a Ge dangling bond (backed by two Si and one Ge) with added F near the interface of SiO2 on relaxed Si0.5Ge0.5(001), 1.4 Å into the Si0.5Ge0.5 from interface 1 by HSE06 (remark: one site in one model; the site was built around H, so may be tight; a lower structure may be missing; not checked against measurements) -> binding energy with respect to atomic F (positive = exothermic binding), q = 0 → 0 4.52 eV, fluorine binding energy referenced to the free atom (Fermi energy at the Si0.5Ge0.5 valence-band maximum, positive if favourable) 4.48 eV, fluorine binding energy referenced to the isolated atom (Fermi energy at the center of the Si0.5Ge0.5 bandgap, positive if favorable) 4.52 eV, binding energy relative to an isolated F atom with the Fermi level at the conduction band minimum of Si0.5Ge0.5 (positive = bound) 4.20 eV